Computed values

Task: estimate the HSE06 on r2SCAN geometries result for Sn-doped InP (F-43m, 7.3×10²⁰ cm⁻³, 3.7% of In sites substituted) (regular array of uncharged dopant atoms, r2SCAN+rVV10-optimized cell of the undoped host, spin-orbit effects omitted) (remark: not checked against measurements).
Answer: host-core-aligned shift of the valence band maximum (VBM) with doping -0.043 eV, spectral weight retained by the valence band edge 99 %, VBM weight on Sn 0.5 %, host-core-aligned shift of the conduction band minimum (CBM) with doping -0.229 eV, spectral weight retained by the conduction band edge 81 % and tin character of the conduction band edge 9.4 %